DFT results

InAl5AsSb5 in P3m1, No. 156 | MACE-MPA-0 (machine-learned potential) | formation enthalpy: -0.18 eV per atom
Ca3Cu7MgZn in R-3m, R-3m order with 100% unlike pairs | DFT-PBEsol | volume: 16.5 Å³/atom
K2NaGeOF5 in I4mm, No. 107, under biaxial strain of +2.25% in the (110) plane | DFT-PBEsol | reciprocal of the direction-averaged inverse hole effective mass: 2.679 m₀ | strain energy: 2.659 meV atom⁻¹ | average in-plane normal stress (+ tensile, − compressive): 1.702 GPa
Sc2Ni4AlSi3 in P-4m2, No. 115, under +1.12% shear between [110] and [001] | DFT-r2SCAN | DOS within ~0.2 eV of EF: 0.544 states/eV per atom | strain energy: 0.396 meV atom⁻¹ | shear stress component: 0.799 GPa
β-USi2 in P6/mmm, +3% biaxial strain in the (10-10) plane, other dimensions held | PET-OMat-S (machine-learned potential) | minimum optical phonon frequency ω_min at the Γ point (imaginary modes negative): 136.0 cm⁻¹
FePd8 in I4/mmm, No. 139, in the unit cell of FeAu8 | DFT-r2SCAN | magnetic moment: 0.71 μB per atom
PbI2, sheet, +0.5% biaxial strain in its plane | DFT-r2SCAN | CBM depth below vacuum: 3.81 eV
CePtPO in P4/nmm, No. 129, P = 4 GPa | revTPSS | DOS within ~0.2 eV of EF: 1.221 states/eV per atom